First-principles data

Within r2SCAN on r2SCAN+rVV10 geometries, a C atom (in C4H12N, which has no bond to the surface; bonded to 2 H, N and C) of reacted BuNH2 (turned into C4H12N (with H from the slab, with no bond to the surface)) on TiN(111), with a full layer of O in the places of the next N, and H on one O in three (coverage 1.08 per nm²) (remark: an idealized termination; other products may be lower) is found to have a C Bader charge (ground state) of 0.33 e. thermal ALD of TiSi2 on Si-terminated C54 TiSi2(111) using TiI4 followed by Si3H8 (doses: 10 Pa for 2 s then 100 Pa for 10 s, with 5 s purges) was studied in a mean-field microkinetic model on optB88-vdW//rev-vdW-DF2 (worse than guessing on published processes) (remark: this model missed its lab check; saturation is unsure, as dense layers rebuild the surface; no growth of TiSi2; that may be false, as this functional puts deposition too far uphill), where its net Si GPC at 200 °C equals 0.031 atoms/nm², its net Ti GPC at 200 °C equals 0.015 atoms/nm², its net Si GPC at 300 °C equals 0.11 atoms/nm² and its net Ti GPC at 300 °C equals 0.056 atoms/nm². Within ωB97X-D3(BJ), Ni(CH$_2$CHCH$_2$)$_2$ + HCOOH → Ni(CH$_2$CHCH$_2$)(HCOO) + CH$_3$CHCH$_2$ (gas-phase protonolysis) is found to have an activation entropy ΔS‡ at 298 K and 1 bar for the singlet pathway from isolated reactants of -170.7 J/(mol K) and a vibrational zero-point component of Δ‡H on the singlet PES referenced to the separated reactants of -6.3 kJ/mol. the reaction Co(iPr-amd)2* → Co(CH3CH(CH3)NC(CH2)NCH(CH3)CH3)(iPr-amd)* + H* on Si-terminated CoSi2(111) (iPr-amd: N,N'-diisopropylacetamidinate) was studied in RPBE//rev-vdW-DF2 (remark: may be bound too weakly, as this method favours another spin; the reactant is unbound in this method, so this means little), where its activation energy from the adsorbed reactant equals 1.04 eV. Within binary-encounter-Bethe (BEB) theory on Hartree-Fock orbitals with an ωB97M-V threshold, gaseous InBrI (name: bromoiodoindium) (remark: not checked against measurements) is found to have an electron-impact ionization rate constant (Maxwellian EEDF, T$_e$ = 2 eV) of 6.7e-16 m³/s, an electron-impact ionization rate constant (Maxwellian EEDF, T$_e$ = 3 eV) of 4.8e-15 m³/s, an electron-impact ionization rate constant (Maxwellian EEDF, T$_e$ = 5 eV) of 2.6e-14 m³/s and an electron-impact ionization rate constant (Maxwellian EEDF, T$_e$ = 10 eV) of 1.2e-13 m³/s. Within r²SCAN, Si on In's site in zinc-blende InP (F-43m) (charge +1, atom: In with 4 P at 2.55 to 2.63 Å, 4.1 Å from the defect) is found to have a net Bader charge on In in the ground state of 0.83 e and a change in In Bader charge relative to the perfect crystal of 0.01 e. the gas-phase oxidative addition of H2 to PtCl2(CO) to form PtH2Cl2(CO) was studied in ωB97X-D3(BJ), where its relative entropy ΔS of the singlet TS in step 2 of 2 at 298 K and 1 bar (separated reactants as zero) equals -108.6 J/(mol K) and its zero-point part of the activation enthalpy with respect to the separated reactants in step 2 of the 2-step singlet mechanism equals 10.9 kJ/mol. The band of the N-H stretch of weakly hydrogen-bonded NH bonded to two Si (one mode per cell) at the reacting site before the step N-H* + SiH3(NiPr2) → N-SiH3* + HNiPr2 on β-Si$_3$N$_4$(0001) with NH$_2$ and NH coverages of 6.0 and 6.0 nm⁻² (slab model with a cell area of 1.5 nm²) was studied in PBEsol (remark: such values missed their lab check in r2SCAN+rVV10), where its harm. freq. equals 3161 cm^-1. Within HSE06 ΔSCF on r2SCAN+rVV10 geometries, a surface Ge atom (bonded to 3 Ge, and to Mo of the adsorbate; 0.5 Å below the adsorbate-free surface's top heavy atom) beside intact adsorbed MoO2Cl2 on bare Ge(100) in the p(2×2) buckled-dimer reconstruction (at a coverage of 0.78/nm²) (remark: its lab check passed, but had no case like this; a 3p hole stands in for the 3d one) is found to have a Ge 3d5/2 BE (vs. E$_{vac}$ of the adsorbate-free surface, one-point calibration to experiment) of 33.76 eV and a Ge 3d5/2 core-level shift with respect to the substrate line of -0.06 eV. Within B2GP-PLYP-D3(BJ)//ωB97X-D3(BJ), the gas-phase dissociative electron attachment e⁻ + EtCOOH → CH3CHC(O)OH + H⁻ (parent molecule: propionic acid) (remark: not checked against measurements) is found to have a thermochemical onset at 0 K of 3.36 eV. Within PBE0-D3(BJ), gaseous LaFCl2 is found to have a La-F bond length (central atom to ligand) of 2.066 angstrom, a La-Cl bond length (central atom to ligand) of 2.594 angstrom, an IAO net atomic charge on the central lanthanum atom of 1.34 e and a Bader charge of the central La atom of 2.17 e. single potassium adatom on suspended monolayer MoSe$_2$ (1H polytype) without defects (transition state for permeation through the layer) was studied in r2SCAN+rVV10, where its distance from the sheet's mid-plane equals 0.01 angstrom, its K Bader charge equals 0.60 e, its K magnetic moment (Hirshfeld) equals 0.04 μB, its total spin magnetic moment equals 1 μB, its shortest K–Mo interatomic distance equals 2.35 angstrom and its shortest K–Se interatomic distance equals 2.70 angstrom. Within ωB97M-V//ωB97X-D3(BJ), the reactant complex of the gas-phase reaction Al(CH3CH(CH3)O)(CH3)2 + Si(OH)(OSiH3)3 → Al(CH3CH(CH3)O)(CH3)(OH) + Si(CH3)(OSiH3)3 (singlet; second reactant: a molecular model of a lone silanol; surface modeled: silica) (remark: not checked against measurements) is found to have a ΔH(298 K) relative to separated reactants of -99.3 kJ/mol. Within optB88-vdW//r2SCAN+rVV10, the reaction MoCp2H2 → MoH(C5H5)2* + H* (MoCp2H2 = bis(cyclopentadienyl)dihydridomolybdenum) on bare Ru(0001) surface (1.01 nm² periodic slab model) (remark: r2SCAN+rVV10 missed its lab check on barriers; a higher saddle may lie on the way; a lower path may exist; a structure isn't fully relaxed) is found to have an energy of the transition state with respect to the separated reactants of -1.99 eV. the splitting of adsorbed SiF into fluorine and silicon adatoms on the CoSi(100) face with a mixed cobalt and silicon termination was studied in rev-vdW-DF2 (remark: this method missed its lab check), where its activation energy from the adsorbed reactant equals 0.72 eV. gaseous GeI⁻ (triplet, anion of: iodogermylidyne radical) was studied in ωB97X-D3(BJ), where its Ge–I interatomic distance equals 2.676 angstrom. the gas-phase reaction HCO⁻ → CH + O⁻ was studied in ωB97M-V//ωB97X-D3(BJ) (remark: not checked against measurements), where its D(0 K) equals 7.17 eV. Within PBEsol, wurtzite Al0.67Sc0.33N with B on 16.7% of the cation sites ((0001) film at 0% biaxial strain, one quasi-random Al24Sc16B8N48 cell, lowest unconstrained path found for polarization reversal in 48 formula units) (remark: not checked against measurements) is found to have a barrier height for polarization switching of 53.3 meV per formula unit. Within LAK on r2SCAN geometries, a Ga atom (bonded to 4 O; 3.87 Å from the defect) (the higher in coupling of 2 such) at an O vacancy holding one H (charge +1; as H on metal; the missing O was bonded to 2 In and 1 Zn; nearest metals Zn at 1.8 Å, In at 2.1 Å, In at 2.1 Å, Ga at 3.3 Å and Zn at 3.5 Å) in a-InGaZnO$_4$ model prepared by cooling at 3 K/ps (remark: such values missed their lab check; a learned potential made the glass) is found to have a C_Q (e²qQ/h) of ⁷¹Ga of -9.7 MHz. Within HSE06, the F$_{\mathrm{O}}$-Vac$_{\mathrm{O}}$ associate in corundum (Al$_2$O$_3$) (charge 0, spin 1/2, about C1 symmetry, nucleus: F with 3 Al at 1.77 to 2.07 Å, part of the defect, 2.53 Å from the atom with the most spin) (remark: in a test radical the isotropic part was over 25% off the all-electron value) is found to have a Fermi contact hyperfine constant for ¹⁹F of 1152 MHz and a ¹⁹F dipolar hyperfine coupling T (A∥ = A$_{iso}$ + 2T) of 76.3 MHz. An O atom (bonded to 2 In and 1 Ga; 3.96 Å from the defect) at an O vacancy holding one H (charge +1; as H on metal; the missing O was bonded to 2 In and 1 Ga; nearest metals Ga at 1.8 Å, In at 2.2 Å, In at 2.4 Å, Ga at 3.4 Å and Zn at 3.5 Å) in amorphous oxide with a metal composition of In:Ga:Zn = 3:1:2 was studied in r²SCAN (remark: not checked against measurements; a learned potential made the glass; without the cell's charged background, about 0.2 eV higher per unit of positive charge; with the core hole its sign may differ), where its O 1s binding energy shift without final-state effects, relative to the O average in the defect-free film equals -0.21 eV and its ΔE$_B$(O 1s, initial state) with respect to the same site in the defect-free cell equals -0.10 eV. Ti on Sc's site in ScAl7N8 (Cm) (an ordered alloy) was studied in DD-RSH-CAM (remark: this method missed its lab check on levels), where its 300 K emission peak width (FWHM) for capture of a VBM hole by the 0 charge state equals 0.71 eV. Within ωB97M-V//ωB97X-D3(BJ), gaseous ZrCl3⁻ (singlet, anion of: zirconium trichloride) (remark: a ground state's spin is unsure) is found to have an E$_{el}$(S = 1) − E$_{el}$(S = 0) of 0.11 eV. A surface Si atom (bonded to 3 O, and to F of the adsorbate; 1.7 Å below the adsorbate-free surface's top heavy atom) beside reacted NF3 (split into FNO (with O from the slab, with no bond to the surface) and 2 × F (on Si)) on dried amorphous SiO$_2$ surface with strained, exposed Si and a free OH density of 1.4 nm⁻² (at a coverage of 0.69/nm²) was studied in r2SCAN ΔSCF on r2SCAN+rVV10 geometries (remark: its lab check passed, but had no case like this; one small patch, and a learned potential made the glass; the surface is metastable, as it has a lower form; other products may be lower), where its Si 2p3/2 BE (vs. E$_{vac}$ of the adsorbate-free surface, one-point calibration to experiment) equals 109.48 eV, its Si 2p3/2 core-level shift with respect to the substrate line equals 0.67 eV, its ΔBE_initial(Si 2p3/2) vs. substrate peak equals 0.42 eV and its Si 2p3/2 XPS shift due to final-state effects, measured from the substrate's own peak equals 0.25 eV. gaseous CF3C≡CH⁺ (doublet, cation of: 3,3,3-trifluoropropyne) was studied in ωB97X-D3(BJ), where its highest Hirshfeld spin population on one C atom that bears no H equals 0.45, its lowest Hirshfeld spin population on a single F atom equals 0.00 and its maximum Hirshfeld atomic spin population for F equals 0.03. Within optB88-vdW//rev-vdW-DF2, Al(N(CH3)2)2(CH3O) adsorbed on Al-terminated Al3Ta(110) (remark: the same calculation in rev-vdW-DF2 missed its lab check on binding energies) is found to have an adsorption free energy in the harmonic approximation at 200 °C and 10 Pa of -1.71 eV, an adsorption free energy in the harmonic approximation at 300 °C and 10 Pa of -1.36 eV and an adsorption free energy in the harmonic approximation at 400 °C and 10 Pa of -1.01 eV. Within PBE0-D3(BJ), the gas-phase reaction MoO2 → MoO + O (remark: not checked against measurements) is found to have a reaction enthalpy for bond cleavage at 298 K of 604.7 kJ/mol and a ΔS of reaction at T = 298 K and p = 1 bar of 127 J/(mol K). Within rev-vdW-DF2, F in place of one Cu atom 3.7 Å below the Cu(110) surface is found to have a F height above the topmost atoms of the clean surface of -3.26 angstrom, a F offset from the lattice site of 0.48 angstrom, a nearest-neighbor F–Cu distance of 2.29 angstrom, a Bader charge of the fluorine atom of -0.73 e and a maximum displacement of the host atoms of 0.19 angstrom. Al(acac)Cl adsorbed on Al/Co-terminated CoAl(110) (acac: acetylacetonate) was studied in r2SCAN+rVV10//rev-vdW-DF2 (remark: the same calculation in rev-vdW-DF2 missed its lab check; the program warned about an electronic state; the slab's lower magnetic state isn't used), where its formation energy relative to Al(s), CH$_4$(g), H$_2$O(g), HCl(g) and H$_2$(g) equals 0.66 eV. the gas-phase reaction MoCl5(NHMe2) → MoCl5 + HNMe2 was studied in a collision-limit estimate on ωB97M(2)//PBE0-D3(BJ) (remark: not checked against measurements), where its upper limit of log10 k∞ (k∞ in s⁻¹) at 200 °C equals 5.3, its upper limit of log10 k∞ (k∞ in s⁻¹) at 300 °C equals 7.7 and its upper limit of log10 k∞ (k∞ in s⁻¹) at 400 °C equals 9.3. The (4 4 $\bar{1}$)-oriented surface of RuAl (Pm$\bar{3}$m) (unreconstructed, vicinal to (110), most stable step-edge termination (PBEsol, mid-range chemical potentials), lowest-coordinated atom 7-fold Al, excess of 0.5 Al atoms per period relative to bulk plus terraces) was studied in PBEsol (remark: not checked against measurements), where its surface energy per unit area (chemical potentials midway between the pure elements' limits) equals 2.54 J/m^2. The intrinsic I$_2$ fault on the (0001) plane in InN (P6$_3$mc) (ε$_⊥$ = +3% (tension positive), energies as enthalpies at the resulting constant normal stress, period 47 Å) was studied in TASK on r2SCAN geometries (remark: not checked against measurements), where its theoretical BGN equals 0.056 eV, its ΔE$_v$ relative to the perfect crystal equals 0.029 eV and its conduction band offset relative to the perfect crystal (positive upward) equals -0.027 eV.